Simulation summary

hybrid DFT (HSE06) predicts that tetragonal CuRuW (I4mm, No. 107) (lattice parameters set to NbRuCu values) has a net magnetization of 0.33 μB/atom.
HSE06@PBE gives rhombohedral Hf₃Si₃N₈ (R3, No. 146) (under biaxial strain of +4.5% in the (0001) plane) a theoretical electronic band gap of 3.78 eV.